Formula	System	Functional	Remark	Longitudinal in-plane stress along the cell's 4.97 Å side in an equally strained bulk crystal (tension taken as positive) [GPa]	in-plane stress σ orthogonal to the 4.97 Å cell vector (bulk reference at the same strain, + tensile, − compressive) [GPa]	Absolute value of the bulk shear stress τ_xy at the film's strain (x along the 4.97 Å lattice vector, z along the film normal) [GPa]	Surface stress along the 4.97 Å cell edge (tensile positive) [N/m]	Surface stress ⊥ 4.97 Å cell edge (+ tensile, − compressive) [N/m]	Shear surface stress abs(f_12) (axis 1 along the 4.97 Å lattice vector) [N/m]
freestanding (100)-oriented antipolar Pbca HfO2 thin film with a thickness of 6 cation layers	clean surfaces, biaxial strain ε = -1.5%, indices of the 10.0 × 5.2 × 5.0 Å bulk cell	r²SCAN+rVV10	not checked against measurements	-6.79	-7.44	0.01	1.24	3.25	1.82